GGA-PBE gives Mn3Co4Ge4 in Immm, #71 a calculated band gap on the k-point mesh, which may exceed the true gap (0 if below 0.1 eV) of 0.00 eV.
PBE+U gives Zr2Ni3O8 in C2/c, #15 a calculated band gap on the k-point mesh, which may exceed the true gap (0 if below 0.1 eV) of 0.00 eV.
GGA-PBE predicts that Mg2Fe5GeC2 in P4/mbm, #127 has a calculated band gap on the k-point mesh, which may exceed the true gap (0 if below 0.1 eV) of 0.00 eV.
PBE+U predicts that Ba2HfCrO6 in I4/mmm, #139 has a calculated band gap on the k-point mesh, which may exceed the true gap (0 if below 0.1 eV) of 0.46 eV.
r2SCAN meta-GGA predicts that Mn2AlO3F in Pnma, #62 has a calculated band gap on the k-point mesh, which may exceed the true gap (0 if below 0.1 eV) of 0.12 eV.
r2SCAN meta-GGA gives BaFeC2O6 in R-3c, #167 a calculated band gap on the k-point mesh, which may exceed the true gap (0 if below 0.1 eV) of 0.75 eV.
r2SCAN meta-GGA gives Mn3NiAs2O9 in C2, #5 a calculated band gap on the k-point mesh, which may exceed the true gap (0 if below 0.1 eV) of 1.20 eV.
r2SCAN meta-GGA gives MnCoFe4O8 in F-43m, #216 a calculated band gap on the k-point mesh, which may exceed the true gap (0 if below 0.1 eV) of 0.00 eV.
r2SCAN meta-GGA predicts that SrMnFeF7 in C2, #5 has a calculated band gap on the k-point mesh, which may exceed the true gap (0 if below 0.1 eV) of 0.86 eV.
PBE+U gives FeSnVO6 in P42nm, #102 a calculated band gap on the k-point mesh, which may exceed the true gap (0 if below 0.1 eV) of 0.88 eV.
r2SCAN meta-GGA predicts that Mn2Se3O9 in P63/m, #176 has a calculated band gap on the k-point mesh, which may exceed the true gap (0 if below 0.1 eV) of 0.00 eV.
r2SCAN meta-GGA gives murdochite-type Ni6MnO8 in Fm-3m, #225 a calculated band gap on the k-point mesh, which may exceed the true gap (0 if below 0.1 eV) of 1.88 eV.
r2SCAN meta-GGA predicts that Na4VTeO6 in P-1, #2 has a calculated band gap on the k-point mesh, which may exceed the true gap (0 if below 0.1 eV) of 0.42 eV.
PBE+U predicts that GdCu4Ga4Al4 in I4/mmm, #139 has a calculated band gap on the k-point mesh, which may exceed the true gap (0 if below 0.1 eV) of 0.00 eV.
PBE+U gives GdMn4Cu3O12 in Im-3 a calculated band gap on the k-point mesh, which may exceed the true gap (0 if below 0.1 eV) of 0.00 eV.
PBE+U gives Ba4Ni6MoO16 in Fmm2 a calculated band gap on the k-point mesh, which may exceed the true gap (0 if below 0.1 eV) of 1.58 eV.
PBE+U gives EuTiGe2 in Cmmm, #65 a calculated band gap on the k-point mesh, which may exceed the true gap (0 if below 0.1 eV) of 0.00 eV.
r2SCAN meta-GGA gives Rb3CrO3 in P213, #198 a calculated band gap on the k-point mesh, which may exceed the true gap (0 if below 0.1 eV) of 0.77 eV.
r2SCAN meta-GGA gives Y4Mn9O17 in P1, #1 a calculated band gap on the k-point mesh, which may exceed the true gap (0 if below 0.1 eV) of 0.39 eV.
PBE+U gives Cs2Co3TiF12 in C2/m a calculated band gap on the k-point mesh, which may exceed the true gap (0 if below 0.1 eV) of 1.73 eV.
PBE+U gives GdNd2Co3Al in Cmcm, #63 (remark: 4f levels left out) a calculated band gap on the k-point mesh, which may exceed the true gap (0 if below 0.1 eV) of 0.00 eV.
GGA-PBE predicts that Dy2CoPb4 in P4/nmm (remark: 4f levels left out) has a calculated band gap on the k-point mesh, which may exceed the true gap (0 if below 0.1 eV) of 0.00 eV.
r2SCAN meta-GGA predicts that K2MnSe2O6 in R-3m, #166 has a calculated band gap on the k-point mesh, which may exceed the true gap (0 if below 0.1 eV) of 3.24 eV.
PBE+U gives Ag6Cr2MnF18 in P-3m1, #164 a calculated band gap on the k-point mesh, which may exceed the true gap (0 if below 0.1 eV) of 0.00 eV.